Simulation summary

At the r2SCAN level, Mg6PdIn [P4/mmm] shows a real part of the dielectric function at 633 nm of -23 and an imaginary part of the dielectric function at 633 nm of 17. At the r2SCAN level, CaIrGe3 [I4mm] shows a real part of the dielectric function at 633 nm of -8.7 and an imaginary part of the dielectric function at 633 nm of 15. According to r2SCAN, SnNb3O6 [P63/mcm] has a real part of the dielectric function at 633 nm of 9.2 and an imaginary part of the dielectric function at 633 nm of 2.1. At the r2SCAN level, SrMgPdCu [R3m] shows a real part of the dielectric function at 633 nm of -7.3 and an imaginary part of the dielectric function at 633 nm of 5.1. According to r2SCAN, Mg2TiSn [P4/mmm] has a real part of the dielectric function at 633 nm of 4.6 and an imaginary part of the dielectric function at 633 nm of 23. At the r2SCAN level, the hafnium nitride Hf4N3 [C2/m] shows a real part of the dielectric function at 633 nm of 2.3 and an imaginary part of the dielectric function at 633 nm of 16. At the r2SCAN level, Hf6BSb2 [P-62m] shows a real part of the dielectric function at 633 nm of 3.4 and an imaginary part of the dielectric function at 633 nm of 25. At the r2SCAN level, Ag2Ga5 [R-3m] shows a real part of the dielectric function at 633 nm of -38 and an imaginary part of the dielectric function at 633 nm of 24. According to r2SCAN, the rhodium tantalum germanide Rh2TaGe [I4/mmm] has a real part of the dielectric function at 633 nm of 9.6 and an imaginary part of the dielectric function at 633 nm of 24. According to r2SCAN, ordered Ba0.5Ca0.5Cu [Amm2] has a real part of the dielectric function at 633 nm of -9.5 and an imaginary part of the dielectric function at 633 nm of 10. According to r2SCAN, AgCu2SiS4 [I-42m] has a real part of the dielectric function at 633 nm of 3.6 and an imaginary part of the dielectric function at 633 nm of 0.64. According to r2SCAN, CaIr2SiAs [P4/nmm] has a real part of the dielectric function at 633 nm of -1.1 and an imaginary part of the dielectric function at 633 nm of 21.